tetragonal LiO₄RbW in I-4; HSE06+BSE; energy of the lowest bright exciton 4.015 eV; refractive index at 589 nm with excitons 1.711